Computed values

At the r2SCAN+U level, Ba2MnTcO6 (R-3m, no. 166) shows a V/N of 13.3 Å3/atom.